Computed values

Hg3Zn2Se5 in R3m by r2SCAN => unit cell dimension a 4.208 angstrom, lattice parameter c 52.25 angstrom, mass density 7.009 g/cc, mean nearest-neighbour (NN) spacing 2.552 angstrom
MgZn2SeTe2 in Imm2 by AM05 => mean atomic volume 27.8 Å3/atom